DFT results

- alpha-cristobalite SiO2 (101) surface carrying 4.9 × 10¹⁴ single silanols/cm², band of the Si-O stretch of OH bonded to Si (mixed with the motion of the slab's own bonds; one mode per cell) at the reacting site before the step O-MoCl4* + H2S → O-MoCl3(SH)* + HCl (earlier: MoCl5 binds at O-H and loses Cl as HCl), cell area 1.6 nm²: r2SCAN+rVV10 (remark: such values missed their lab check in r2SCAN+rVV10) vibrational frequency in the harmonic approximation 906 1/cm, harmonic wavenumber with deuterium substituted for hydrogen 920 1/cm
- amorphous InGaZnO4 with 6.9 OH/nm², band of the antisymmetric Mo-O stretch of O bonded to Mo (one mode per cell) at the reacting site after the step O-H* + MoO2Cl2 → O-MoO2Cl* + HCl, cell area 1.2 nm²: rev-vdW-DF2 (remark: such values missed their lab check in r2SCAN+rVV10; one small patch, and a learned potential made the glass; the product may have lower forms) vibrational frequency in the harmonic approximation 909 1/cm
- HfO2(-111) (monoclinic, hydroxylated, terminal OH 2.3/nm², bridging OH 2.3/nm²), band of the bend of OH bonded to two Hf (the higher in wavenumber of 2 such; 2 modes per cell) at the reacting site before the step O-H* + Si(nPr)Cl3 → O-Si(nPr)Cl2* + HCl, cell area 1.3 nm²: r2SCAN+rVV10 (remark: such values missed their lab check in r2SCAN+rVV10) intensity-weighted ⟨ν̃_harm⟩ 1084 1/cm, harmonic wavenumber with deuterium substituted for hydrogen 786 1/cm
- hydroxylated α-Al2O3(0001), with 15.3 bridging OH per nm², band of the bend of OH bonded to two Al and Ru (the 2nd highest in wavenumber of 3 such; one mode per cell) at the reacting site after the step O-H* + RuCp2 → O-Ru(C5H5)* + CpH, 1.4 nm² cell: PBEsol (remark: such values missed their lab check in r2SCAN+rVV10; the product may have lower forms) vibrational frequency in the harmonic approximation 1027 1/cm
- β-Si3N4(0001) with 6.0 NH2 and 6.0 NH per nm², band of the umbrella of CH3 bonded to N (one mode per cell) at the reacting site after the step N-Hf(NH2)(NEtMe)2* + NH3 → N-Hf(NH2)2(NEtMe)* + HNEtMe (earlier: Hf(NEtMe)4 binds at N-H and loses NEtMe as HNEtMe, then NH3 replaces the grafted group's NEtMe with NH2, releasing HNEtMe), 1.5 nm² cell: r2SCAN+rVV10 (remark: such values missed their lab check in r2SCAN+rVV10; the product may have lower forms) vibrational frequency in the harmonic approximation 1435 1/cm
- H-terminated Si(110) (apart from the reaction site), band of the Si-H stretch of SiH bonded to Ge and two Si (one mode per cell) at the reacting site after the step SiH2Cl2(g) → SiH2Cl* + Cl* (at two bonded surface atoms (bare Si and bare Ge)), cell area 1.3 nm²: PBEsol (remark: the product may have lower forms) vibrational frequency in the harmonic approximation 2089 1/cm
- bare Mo(110), band of the Ti-Cl stretch of Cl bonded to Mo and Ti (one mode per cell) at the reacting site before the step TiCl3* → TiCl2* + Cl* (earlier: TiCl4 dissociates at its bond to Cl), 1.1 nm² cell: PBEsol (remark: such values missed their lab check in r2SCAN+rVV10) vibrational frequency in the harmonic approximation 357 1/cm
- bare Ru(0001), band of the wag of CH2 bonded to C and three Ru (one mode per cell) at the reacting site before the step ZnEt* → Zn* + Et* (earlier: ZnEt2 dissociates at its bond to Et), 1.0 nm² cell: rev-vdW-DF2 (remark: such values missed their lab check in r2SCAN+rVV10) vibrational frequency in the harmonic approximation 1355 1/cm